Q: What does DD-r2SCAN give for an yttrium atom occupying a titanium lattice site in rutile TiO2 (net spin 1 μB at charge 0 and 0 μB at charge -1) (remark: depends on the cell's size; the host itself traps this carrier about as well)?
A: The (0/−1) CTL above the VBM is 0.36 eV and the (0/−1) CTL below the CBM is 3.12 eV.

Task: estimate the CCSD(T)//ωB97X-D3(BJ) result for the gas-phase dissociative electron attachment e⁻ + ZrCp(NH2)2 → ZrCp(NH2)⁻ + NH2 (remark: not checked against measurements; a ground state's spin is unsure; spin-contaminated).
Answer: minimum energy thermochemically required for the reaction at 0 K 3.89 eV

Task: estimate the rev-vdW-DF2 result for the reaction SiH3SiH* → SiH3* + SiH* on Si-terminated ZrSi2(021) (axes c < a < b) (remark: this method missed its lab check; a bond is so stretched that an adsorbate may be little more than its pieces; the barrier may be far too high, as the path may not begin at the reactant's lowest pose; the path may not begin at the reactant's pose).
Answer: activation energy from the adsorbed reactant 0.54 eV

Q: What does r2SCAN ΔSCF on r2SCAN+rVV10 geometries give for an S atom (bonded to C, and to Ti of the surface) of intact adsorbed COS on clean TiN(100) (coverage 0.86 per nm²) (remark: not checked against measurements)?
A: The S 2p3/2 binding energy shift relative to S bonded to C in gas-phase COS (work function of the adsorbate-free surface added) is -6.12 eV, the S 2p3/2 BE shift, initial-state part (adsorbate-free surface WF added, reference: S bonded to C in gas-phase COS) is -2.45 eV and the electronic relaxation part of the work-function-corrected sulfur 2p3/2 XPS shift vs. S attached to C in COS vapour (Φ of the adsorbate-free surface added) is -3.67 eV.

Q: What does HSE06-D3//r2SCAN+rVV10 give for SiH2Cl2 on GaN(10-10) (F on every top Ga, H on every top N, one each) (coverage 1.01 per nm², reacted: split into SiH2FCl (with F from the surface, unbound) and Cl (on Ga), 1 Si-Cl bond opened) (remark: not checked against measurements; other products may be lower)?
A: The reactive adsorption energy from the gas (negative if exothermic) is -1.41 eV.

Task: estimate the r2SCAN ΔSCF result for an arsenic atom occupying a selenium lattice site in sphalerite ZnSe (charge -1, atom: Zn with 1 As at 2.36 Å and 3 Se at 2.49 Å, 2.4 Å from the defect) (remark: such values missed their lab check, which had only other elements).
Answer: Zn 2p core-level binding energy shift from the defect-free crystal -0.80 eV, initial-state Zn 2p binding-energy shift with respect to the pristine crystal -0.67 eV and screening contribution to the Zn 2p binding-energy shift with respect to the pristine crystal -0.13 eV

Task: estimate the r²SCAN result for a Ga atom (bonded to 4 O; 3.22 Å from the defect) at interstitial H (charge +1; as a hydroxyl; nearest metals Zn at 2.3 Å, Zn at 2.4 Å, Ga at 2.6 Å, Zn at 2.7 Å and Zn at 3.1 Å) in amorphous Ga-Zn oxide (Ga:Zn = 1:2) (remark: not checked against measurements; a learned potential made the glass; includes a lasting rearrangement of the glass; without the cell's charged background, about 0.2 eV higher per unit of positive charge; with the core hole its sign may differ).
Answer: initial-state chemical shift of the Ga 1s binding energy from its mean in the defect-free film 0.61 eV and initial-state Ga 1s core-level binding energy shift relative to the same atom in the defect-free structure 0.12 eV

Task: estimate the HSE06 result for a tin atom occupying a hafnium lattice site next to interstitial nitrogen in monoclinic HfO2 (space group P2_1/c) (charge 0, spin 1/2, about C1 symmetry, nucleus: O with 4 Hf at 2.13 to 2.28 Å, 3.59 Å from the atom with the most spin).
Answer: PAW-sphere p spin population of the atom 0.006 electrons

Task: estimate the HSE06 on r2SCAN geometries result for an O atom (bonded to 1 In, 1 Ga and 2 Zn; 2.84 Å from the defect) at interstitial H (charge -1; as H on metal; nearest metals Zn at 1.8 Å, Zn at 1.8 Å, Zn at 2.5 Å, Zn at 2.7 Å and In at 3.0 Å) in a-In–Ga–Zn–O with cation ratio In:Ga:Zn = 1:1:2 (remark: such values missed their lab check; a learned potential made the glass; usually not the lowest form at this charge).
Answer: ¹⁷O quadrupole coupling C_Q (eQV_zz/h) 2.21 MHz

Q: What does ωB97M-V/C-PCM//B3LYP-D4 give for hydrolytic cleavage of the silicon–nitrogen bond of the SiCN model compound Si(CH3)(NH2)2-NHSiH3 facilitated by aqueous NH3 (3 further explicit waters, etchant at 1 mol/L, associative path) (remark: this method missed its lab check; ωB97M-V's Si-N barriers are far below those from measured etch rates)?
A: The maximum Gibbs energy rise from the reactants or any minimum to a later transition state at 25 °C is 86.0 kJ/mol and the log₁₀(k_TST/s⁻¹) per bond (25 °C, [etchant] = 1 M) is -2.3.

Task: estimate the r2SCAN+rVV10 result for the etch step SOCl2(g) → Cl (on 1 Si) + SOCl (on 1 Si) (SOCl2 breaking its S-Cl bond) on 2×2 Si(111) (adatoms plus rest atoms), clean (1.54 nm² cell) (remark: not checked against measurements).
Answer: initial-state adsorption energy E_ads (negative values indicate binding) -0.59 eV, ΔE_rxn (separated reactants → product) -2.98 eV and relative energy of the most energetically favourable product found for the same dissociation (separated reactants taken as zero, bonding possibly unlike that in the equation) -3.17 eV

Q: What does r2SCAN+rVV10 give for the reaction Ti-O + HCl → Ti-Cl + H-O of one molecule with one Ti-O bond in non-crystalline SrTiO3 (at one 1.8 Å bond picked for a low transition state, with the attacked Ti bonded to 5 O, and the leaving O to 2 Ti and 1 Sr at angles of 95° and 143° to the bond) (remark: this method missed its lab check on reaction energies; a learned potential made the glass; other bonds change too; the search is unsure in glasses with a metal; the molecule falls apart with no barrier; the attacked bond doesn't fully break)?
A: The ΔG of reaction at 25 °C, 1 bar per gas is -0.77 eV, the ΔG of reaction at 400 °C, 1 bar per gas is -0.17 eV and the ΔG of reaction at 900 °C, 1 bar per gas is 0.60 eV.

Q: What does HSE06 on r2SCAN+rVV10 geometries give for a SnS-type single-layer PbGeSSe (top sublayer Ge + Se, bottom sublayer Pb + S) (relaxed from a polar start) (remark: not checked against measurements)?
A: The calculated electronic band gap is 1.58 eV.

Q: What does r²SCAN give for a Ga atom (bonded to 5 O; 3.07 Å from the defect) at an O vacancy with one H 2.8 Å away (charge -1; as H on metal; the missing O was bonded to 2 In and 2 Ga; the metals nearest to the vacant site are In at 1.8 Å, Ga at 1.9 Å, In at 2.2 Å, Ga at 2.5 Å and Ga at 3.6 Å) in amorphous indium-gallium oxide (2:1 In:Ga) (remark: such values missed their lab check; a learned potential made the glass; metals trap two of the electrons, and in HSE06 such forms are almost never as stable as charge +1; includes a lasting rearrangement of the glass)?
A: The ⁷¹Ga quadrupole coupling C_Q (eQV_zz/h) is -12.2 MHz and the electric field gradient asymmetry parameter is 0.54.

Task: estimate the PBEsol ΔSCF on r2SCAN+rVV10 geometries result for a C atom (in C5H7O2, which has no bond to the surface; bonded to H and 2 C) of reacted acetylacetone (enol) (split into C5H7O2 (with no bond to the surface) and H (on N)) on AlN(10-10), with one NH2 on each top Al and one H on each top N (coverage 1.08 per nm²) (remark: not checked against measurements; other products may be lower).
Answer: C 1s binding energy shift relative to C bonded to H and 2 C in gas-phase acetylacetone -2.14 eV

Q: What does optB88-vdW//rev-vdW-DF2 give for SiH2Cl on iPr-dad-precovered Co/Si-terminated CoSi(100) (0.6 iPr-dad/nm²) (1.56 nm² cell, iPr-dad: 1,4-diisopropyl-1,4-diazabutadiene) (remark: the same calculation in rev-vdW-DF2 missed its lab check on clean surfaces)?
A: The ΔE_form with SiH4, HCl and H2 gases as the energy reference is -2.27 eV.

Task: estimate the TASK result for an O vacancy with 2 F atoms added near the interface between Si4O5N2 and Si(001) (0.6 Å into the Si from interface 2) (remark: one site in one model; one charge is only metastable; the same calculation in HSE06 missed its lab check).
Answer: +1/0 CTL with respect to the VBM of Si -0.85 eV

Q: What does r²SCAN give for an O atom (bonded to 3 In and 1 Zn; 3.50 Å from the defect) at interstitial H (charge -1; as a hydroxyl; nearest metals Ga at 2.5 Å, In at 2.7 Å, In at 2.9 Å, In at 2.9 Å and In at 2.9 Å) in a-In–Ga–Zn–O with cation ratio In:Ga:Zn = 10:1:1 (remark: not checked against measurements; a learned potential made the glass; metals trap two of the electrons, and in HSE06 such forms are almost never as stable as charge +1; without the cell's charged background, about 0.2 eV higher per unit of positive charge; with the core hole its sign may differ)?
A: The initial-state chemical shift of the O 1s binding energy from its mean in the defect-free film is 0.05 eV and the initial-state O 1s core-level binding energy shift relative to the same atom in the defect-free structure is -0.01 eV.

Q: What does RPBE//rev-vdW-DF2 give for the elementary step CH3F* → CH3* + F* at the Co/Si-terminated (110) surface of CoSi2?
A: The activation energy from the adsorbed reactant is 1.00 eV and the transition-state energy relative to the gas-phase reactant is 1.07 eV.

Task: estimate the B2GP-PLYP-D3(BJ)//ωB97X-D3(BJ) result for the gas-phase dissociative ionization e⁻ + SnMe(NMe2)2 → SnMe(NMe2) + NMe2⁺ (rearranged) + 2 e⁻ (remark: not checked against measurements).
Answer: minimum energy thermochemically required for the reaction at 0 K 6.74 eV

Task: estimate the r2SCAN ΔSCF on r2SCAN+rVV10 geometries result for a C atom (bonded to 3 H and C; one of 2 alike) of intact adsorbed iPrOH on hydroxyl-covered wurtzite-type ZnO(0001) bearing 5.6 bridge-bonded OH groups per square nanometer (coverage 0.92 per nm²) (remark: the slab has an unscreened polarization field; the slab's own field lowers the top's lines by roughly 0.2 eV against the substrate's; at best metastable, as a reacted form is lower; a bond of the surface opens).
Answer: BE(C 1s) relative to E_vac of the surface prior to adsorption (single-line experimental calibration) 288.82 eV

Task: estimate the r2SCAN+rVV10 result for the band of the bend of OH bonded to Si (the higher in wavenumber of 2 such; one mode per cell) at the reacting site after the step O-Hf(C5H5)(OH)2* + H2O → O-Hf(OH)3* + CpH (earlier: HfCp(NMe2)3 binds at O-H and loses NMe2 as HNMe2, then H2O replaces the grafted group's NMe2 with OH, releasing HNMe2 (twice)) on α-cristobalite SiO2(101) surface with 4.9 single silanol groups per nm² (1.6 nm² cell) (remark: not checked against measurements; the product may have lower forms).
Answer: infrared band strength per cell for out-of-plane polarisation 39 km/mol

Task: estimate the rev-vdW-DF2 result for CH3CH2OH* → CH3CHOH* + H* on Ir(111) at a MeCp precoverage of 1.9 nm⁻² (1.61 nm² cell).
Answer: C-H bond length in the transition state (breaking bond) 1.54 Å, imaginary frequency of the transition state (magnitude, rigid slab) 807 cm^-1, net Bader charge of the adsorbate at the transition state 0.03 e and ΔZPE‡ (forward) -0.16 eV

Task: estimate the harmonic transition-state theory on RPBE//rev-vdW-DF2 result for the decomposition of adsorbed CNH into adsorbed NH and adsorbed C on Al/Cu-terminated θ-CuAl2(101) (remark: the surface itself rearranges).
Answer: log10 of the reverse rate constant in s⁻¹ at 300 °C, per site at unit coverages -1.1

Task: estimate the rev-vdW-DF2 result for CF2O(a) → CF2(a) + O(a) on the Pt(111) facet.
Answer: O-C bond length in the transition state (breaking bond) 2.70 Å, imaginary frequency of the transition state (magnitude, rigid slab) 92 cm^-1, net Bader charge of the adsorbate at the transition state -0.61 e and ΔZPE‡ (forward) -0.06 eV

Q: What does optB88-vdW//rev-vdW-DF2 give for IrF* on Si-terminated IrSi(011) (b < a < c) at a preadsorbed F coverage of 10.2 nm⁻² (1.57 nm² cell) (remark: the same calculation in rev-vdW-DF2 missed its lab check on clean surfaces; the surface itself rearranges; the layer rearranges into a lower form than its reference; the search may have missed a lower arrangement of the layer; may include a further rebuilding of the surface)?
A: The formation energy with Ir(s), HF(g) and H2(g) as reference states is 2.30 eV and the adsorption energy penalty vs. the clean surface (positive = weaker binding) is 1.84 eV.

Task: estimate the r²SCAN result for the oxygen vacancy (V_O) close to the interface of ZnO(11-20) with amorphous Al2O3 (3.9 Å into the ZnO from interface 2, at a site bonded to 4 Zn) (remark: one site in one model; the same calculation in HSE06 missed its lab check).
Answer: trap energy ET − EV for the +2/0 transition, with respect to the ZnO valence band 0.69 eV

Task: estimate the PBEsol (partly with r2SCAN force constants) + T-matrix and Boltzmann transport result for a silicon atom occupying a gallium lattice site in ZnInGaO4 (space group R3m) (ordered model, charge +1, no free-carrier scattering, 1e20 defects/cm³, 300 K, relaxation-time approximation) (remark: the same calculation in r2SCAN missed its lab check on dopants that give free carriers; the defect's scattering is probably a little low; the real, disordered material conducts heat much less well).
Answer: phonon mean-free-path threshold below which 50% of heat conduction occurs 180 nm

Task: estimate the optB88-vdW//rev-vdW-DF2 result for SiH3Cl* dissociation to SiH2Cl* + H* on the Si-terminated (011) surface of MnP-type RhSi, axes ordered b < a < c, with a precoverage of 12.6 Si per nm² (1.58 nm² cell) (remark: the same calculation in rev-vdW-DF2 missed its lab check on clean surfaces' barriers; the search may have missed a lower arrangement of the layer).
Answer: activation energy from the adsorbed reactant 0.46 eV, Ea of the reverse step, with the products adsorbed apart as the reference 1.19 eV and transition-state energy relative to the gas-phase reactant 0.03 eV

Task: estimate the RPBE on r2SCAN geometries result for cobalt hopping between interstitial positions in NbSi2 (space group P6_222) (remark: not checked against measurements).
Answer: migration barrier Em (∥ [100]) 2.35 eV, activation energy for migration in three dimensions 2.41 eV and solution energy at the highest saddle point, relative to bulk Co 3.37 eV

Task: estimate the HSE06 result for a Si dangling bond (backed by two Si and one O) with added S near the interface of SiO2 on Si0.75Ge0.25(001) strained to Si (0.8 Å into the Si0.75Ge0.25 from interface 2) (remark: one site in one model; the passivant also bonds to other atoms).
Answer: net magnetic moment (spin only) in charge state +1 0.00 μB, distance from the S atom to its nearest bonded neighbor, Si, in the +1 charge state 2.131 Å and intrinsic atomic orbital charge, S atom, q = +1 -0.27 e

Q: What does r²SCAN give for N on O's site near the interface of SiO2 on Si(001) (5.5 Å into the amorphous SiO2 from interface 2, at a site bonded to 2 Si, Fermi level at the VBM of Si, against N2 molecules and O2 molecules) (remark: one site in one model; not checked against measurements)?
A: The E_form(q = 0) is 5.25 eV and the E_form(q = -1) is 5.09 eV.